First-principles data

Calculations on CrV2Se6 (C2/m) with r2SCAN+rVV10 yield a mean atomic volume of 21 A^3/atom.

With r²SCAN, we obtain for LiHoW2O8 (P2/c) a mean atomic volume of 12 A^3/atom.

With r²SCAN, we obtain for Sc8NSe4S3 (R-3m, rhombohedral) a mean atomic volume of 18 A^3/atom.

Calculations on Mg5Ga4Sn (P4/mmm, tetragonal) with r²SCAN yield a mean atomic volume of 20 A^3/atom.

With r²SCAN, we obtain for Ni3PtCu3 (P6_3/m, hexagonal) a mean atomic volume of 12 A^3/atom.

With r²SCAN, we obtain for Y4PtS3 (Cmmm, orthorhombic) a mean atomic volume of 22 A^3/atom.

With r2SCAN+U, we obtain for AgFeSi2O6 (C2/c) a mean atomic volume of 11 A^3/atom.

Calculations on Tl2Cu2TiS4 (P4_2/mcm, tetragonal) with r²SCAN yield a mean atomic volume of 22 A^3/atom.

With r²SCAN, we obtain for Pd5PtZn4 (P4/mmm) a mean atomic volume of 14 A^3/atom.

Calculations on KGdSiTe4 (P2_1, monoclinic) with r2SCAN+rVV10 yield a mean atomic volume of 34 A^3/atom.

With r²SCAN, we obtain for MgGa12Al6 (R-3, rhombohedral) a mean atomic volume of 17 A^3/atom.

Calculations on La4IrSn3 (Pmm2, orthorhombic) with r²SCAN yield a mean atomic volume of 30 A^3/atom.

With r²SCAN, we obtain for Ti2Ta4Al3C3 (C2/c, monoclinic) a mean atomic volume of 14 A^3/atom.

With r2SCAN+rVV10, we obtain for Bi2SeCl2 (C2/m) a mean atomic volume of 30 A^3/atom.

With r2SCAN+rVV10, we obtain for La3ScS6 (P21/m) a mean atomic volume of 25 A^3/atom.

Calculations on Ba10TiRu4O20 (Fmm2, orthorhombic) with r²SCAN yield a mean atomic volume of 15 A^3/atom.